Simulation summary

| crystal | symmetry | system | functional | density of states within about 0.4 eV of the Fermi level [states/eV per atom] |
|---|---|---|---|---|
| AuMgSc₂ | P4/mmm, no. 123 | - | r²SCAN+D3(BJ) | 0.577 |
| Sr8In2P | P-1 | neutral In interstitial, 33-atom cell | HSE06 | 0.651 |